r²SCAN+rVV10 predicts that CdZn2Se3 [Imm2, orthorhombic] has a B0 of 63 GPa. DFT (r2SCAN) gives Mn7InN2 [P4/mmm, tetragonal] a G-modulus of 70 GPa and a modulus of elasticity in tension of 173 GPa.